rev-vdW-DF2 run on SiHI2_ads → SiHI_ads + I_ads on silicon-terminated tetragonal MoSi2(112) (remark: this method missed its lab check) finished: intrinsic activation energy of the surface step, from the adsorbed reactant = 0.01 eV
r²SCAN+rVV10 run on a-SiO2 (4.1 OH/nm²), Al atom (bonded to 2 C and Cl, and to O of the surface) of intact adsorbed AlMe2Cl, θ = 0.69 nm⁻² (remark: one small patch, and a learned potential made the glass; the surface is metastable, as it has a lower form) finished: shortest Al-C bond distance = 1.94 Å, Al-C bond length (max) = 1.95 Å, d_Al-Cl = 2.23 Å, distance from adsorbate Al to the bonded surface O atom = 1.93 Å, height h above the top non-H atom of the adsorbate-free slab = 1.7 Å
r²SCAN with HSE06 band edges + a polaron self-interaction correction run on ferroelectric orthorhombic ZrO2, hydrogen substitutional on oxygen (H_O), 4a site, nearest neighbours 3 Zr + 1 O, d_avg = 2.23 Å (remark: the carriers may be the host's own; a charge may not be stable; this method missed its lab check on levels) finished: ZPL for capture of a valence-band hole (initial charge state 0) = 4.74 eV, E_rel (h⁺ capture at q = 0) = 0.80 eV, ⟨ħω⟩ (h⁺ capture, initial q = 0) = 65 meV, lower-bound Huang-Rhys factor for capture of a hole by the defect with charge 0 = 12.4, classical NMP hole-capture barrier (initial charge state 0) = 4.86 eV, emission FWHM at 300 K for hole capture in charge state 0 = 0.58 eV
PBEsol run on Si-doped rutile TiO2 (1 Si replacing Ti in 8 formula units), (110) layer biaxially strained by 0%, C2/m space group (remark: not checked against measurements; for one orientation of the dopants) finished: energy of the strained cell relative to the stress-free cell = 0.0 meV per formula unit, mean of the two in-plane principal stresses (tension taken as positive) = 0.0 GPa
RPBE run on substitutional Hg at the Σ5(210)[001] symmetric tilt grain boundary in fcc Al, GB doped with 1 Hg per 0.18 nm², tension along z (GB normal) at 0 K, εxx = εyy = 0, 32-site bicrystal, min. width 4.0 Å, inter-GB distance 15 Å, εzz referred to the undoped bicrystal length, σzz > 0 for tension (remark: not fully relaxed) finished: tensile stress at 13.5% strain = 3.4 GPa, tensile stress at 15% strain = 3.4 GPa
PBE0-D3(BJ) run on gas-phase reaction [WOF4]2 → 2 WOF4 (remark: not checked against measurements) finished: Δ_dissH(298 K) = 44.9 kJ/mol, entropy of reaction at 298 K and 1 bar = 172 J/(mol K)
ωB97M-V/SMD//B3LYP-D4 with no outer waters run on aqueous conversion of [MoF2(OH)4]²⁻ (octahedral, triplet) to [MoOF2(OH)2]²⁻ (trigonal bipyramidal, singlet), equation balanced using liquid H2O (remark: not checked against measurements) finished: standard Gibbs energy change (ΔG°, 25 °C) = 30.5 kJ/mol
PBEsol on r²SCAN geometries run on cubic Ge in Fd-3m, cubic, slip by 1/2[1-10] on the (111) plane, shuffle-type slip, 2×10²⁰ h⁺/cm³ of free carriers (remark: not checked against measurements) finished: unstable stacking-fault energy, also relaxed sideways = 1131 mJ/m²
transition-state theory on rev-vdW-DF2//r²SCAN+rVV10 run on bare W(110), reaction Hf(NEtMe)4 → C12H31HfN4* + H* (by C-H scission; Hf(NEtMe)4 = tetrakis(ethylmethylamido)hafnium) at a full inhibitor layer of butanal (bound by butanal → C4H7O* + ½ H2; 4.0 per nm²), 1.48 nm² cell, gas at 10 Pa (remark: not checked against measurements; an unconfirmed saddle; assumes that the H is carried off; with estimated vibrations) finished: log10(r_net / s⁻¹) per site at 150 °C, competing reactions neglected = -23.8, log10(r_net / s⁻¹) per site at 250 °C, competing reactions neglected = -20.6, log10(r_net / s⁻¹) per site at 350 °C, competing reactions neglected = -18.5
B2GP-PLYP-D3(BJ)//ωB97X-D3(BJ) run on reaction OsO3F(g) + e⁻ → OsO3(g) + F⁻(g) (remark: not checked against measurements) finished: minimum energy thermochemically required for the reaction at 0 K = -0.89 eV
r2SCAN run on amorphous InGaZnO4 (cooled at 3 K/ps), O atom (bonded to 1 In and 3 Zn; 3.79 Å from the defect) at an O vacancy (charge +2; the missing O was bonded to 1 In, 1 Ga and 2 Zn; nearest metals Zn at 2.1 Å, Zn at 2.2 Å, Ga at 2.2 Å, In at 2.3 Å and Ga at 2.9 Å) (remark: such values missed their lab check; a learned potential made the glass; the sign means little, as η is near 1) finished: ¹⁷O quadrupole coupling constant (C_Q) = 1.04 MHz, asymmetry parameter η of the electric field gradient tensor = 0.90
ωB97M-V//ωB97X-D3(BJ) run on gaseous SnO(OH)2, name: dihydroxooxotin finished: weight of Sn-centered 5s orbitals in the relaxed anion's excess-electron orbital = 33 %, weight of O-centered 2p orbitals in the relaxed anion's excess-electron orbital = 30 %, weight of Sn-centered 5p orbitals in the relaxed anion's excess-electron orbital = 28 %, portion of the geometry-optimised anion's extra-electron orbital falling outside the shells occupied in the free atoms = 5 %, r.m.s. radius of the attached electron's orbital in the geometry-optimised anion = 1.9 Å